Computed values

Within r²SCAN, trigonal CsSc3Zr2N6 (P-3m1) is found to have a mean atomic volume of 13.5 Å^3/atom.
Within r2SCAN+rVV10, hexagonal Li4Ca4Sb3As (P-62m) is found to have a mean atomic volume of 24.0 Å^3/atom.
Within HSE06, triclinic Ba12Sr5RhU6O36 (P-1) is found to have a mean atomic volume of 17.0 Å^3/atom.
Zr8Ge3Si12P (Pmm2) was studied in r²SCAN, where its mean atomic volume equals 17.0 Å^3/atom.